Computed values

Q: What does r2SCAN give for a •N≡Ga3 center near the SiO2 interface with polar GaN surfaces (1.1 Å into the GaN from its (000-1) nitrogen-face interface with SiO2 (interface 2)) (remark: one site in one model; the same calculation in HSE06 failed its lab check on Si and SiC)?
A: The E(0/-1) − E_V, with E_V of GaN is 1.32 eV.

Task: estimate the r2SCAN result for a Ga atom (bonded to 4 O at 1.85 to 1.88 Å) in amorphous InGaZnO4 of low density (4.75 g/cm³) (defect-free, quenched sample 5) (remark: such values missed their lab check; a learned potential made the glass).
Answer: C_Q (e²qQ/h) of ⁷¹Ga 5.7 MHz and quadrupolar asymmetry 0.41

Q: What does PW6B95-D3(BJ)//ωB97X-D3(BJ) give for the vapor-phase ligand metathesis of Ga(CH3)3 with AlH(CH3)2 giving GaH(CH3)2 and Al(CH3)3 (remark: not checked against measurements)?
A: The ΔH of reaction at 298 K is -11.7 kJ mol⁻¹.

Task: estimate the scalar-relativistic ωB97M-V result for the isolated neutral Sb–Pt diatomic system (state: lowest found, energy reference: free atoms) (remark: not checked against measurements).
Answer: two-body interaction energy at 0.4 Å separation 8594.0 eV, two-body interaction energy at 0.45 Å separation 5983.4 eV, two-body interaction energy at 0.5 Å separation 4312.0 eV, two-body interaction energy at 0.6 Å separation 2402.8 eV, two-body interaction energy at 0.7 Å separation 1385.7 eV and two-body interaction energy at 0.8 Å separation 821.5 eV

Task: estimate the r²SCAN-D4//ωB97X-D3(BJ) result for an intermediate of the gas-phase oxidative addition Ir(EtCp) + CH4 → IrH(EtCp)(CH3) (triplet, with both the old and the new bonds) (remark: not checked against measurements; strong spin-orbit coupling is left out).
Answer: enthalpy relative to the separated reactants at 298 K -76.8 kJ mol⁻¹

Task: estimate the ωB97M-V//ωB97X-D3(BJ) result for the gas-phase dissociative electron attachment e⁻ + Al(OH)3 → Al(OH)2⁻ + OH (remark: not checked against measurements).
Answer: thermochemical threshold at 0 K 4.06 eV

Q: What does r²SCAN+rVV10 give for the reaction BuSH → SBu* + H* (by S-H scission; BuSH = butanethiol) on pristine W(110) (1.13 nm² supercell) (remark: not checked against measurements)?
A: The energy of the adsorbed products relative to the separated reactants is -3.86 eV.

Task: estimate the r²SCAN ΔSCF on HSE06 geometries result for a Si atom (bonded to 1 O at 1.71 Å and 3 Si at 2.33 to 2.41 Å; 4.4 Å from the defect's centre; 2.7 Å into the Si from the interface) at a regular Si-Si bond with added H (charge +1; 1.9 Å into the Si from the interface) in a stack of structural model 2 of SiO2 on (001)-oriented Si (remark: atoms' shifts narrowly missed their lab check; one small model of the interface; the frozen core made Si's shifts 12% too large in test molecules).
Answer: Si 2p core-level shift relative to the same atom in the defect-free structure 0.32 eV

Q: What does RPBE-D3//r²SCAN+rVV10 give for BF3 on clean Si0.5Ge0.5(100)-p(2×2) with buckled dimers (molecular adsorbate, areal density 0.82 nm⁻²) (remark: the same calculation in r2SCAN+rVV10 missed its lab check; one random arrangement of the alloy; at best metastable, as a reacted form is lower in r2SCAN+rVV10)?
A: The electronic adsorption energy ΔE_ads, exothermic negative is -0.20 eV.

Task: estimate the rev-vdW-DF2 result for the dissociation of adsorbed NH2 into adsorbed NH and H on the Ni/Si-terminated NiSi(111) surface (remark: this method missed its lab check).
Answer: activation energy from the adsorbed reactant 0.87 eV

Task: estimate the ωB97M(2) with measured sublimation enthalpies result for the reaction 1/2 [RhCl(PF3)2]2(g) → Rh(s) + 2 PF3(g) + Cl(g) (remark: the same calculation in ωB97M-V missed its lab check).
Answer: reaction enthalpy at 298 K 3.33 eV

Q: What does LDA on r²SCAN geometries give for shear displacement by [1-10] across the (001) plane in NbAs in I41md (glide plane in the 1.97 Å interlayer gap) (remark: not checked against measurements)?
A: The unstable stacking fault energy γ_usf with relaxation only normal to the slip plane is 1619 mJ/m².